Computed values

At the r²SCAN level, Mg3Al [Pm-3m] shows a density of states within about 0.2 eV of the Fermi level of 0.379 states/eV per atom and a mean Fermi velocity of 10.29 10⁵ m/s.

At the GGA-PBEsol level, RuCo5 [C2/m] (-3% equibiaxial strain in (100), other strain components zero) shows a density of states within about 0.2 eV of the Fermi level of 1.519 states/eV per atom, a spin polarisation near the Fermi level of -15.21 %, a largest spin moment on one atom of 1.367 μB, an energy relative to the unstrained cell of 37.80 meV/atom and a mean in-plane stress, positive in tension of -19.95 GPa.

According to GGA-PBEsol, Pb2ZrTiO6 [P4mm] has an energy relative to the Amm2 structure of -7.65 meV/atom.

At the PET-OMAD-S (machine-learned potential) level, Hf2TiNbN4 [R3m] shows an elastic constant C44 of 192.6 GPa, a Poisson's ratio (Hill average) of 0.269, a longitudinal speed of sound in a polycrystal of 6.475 km/s, a transverse speed of sound in a polycrystal of 3.639 km/s and an elastic Debye temperature of 548.2 K.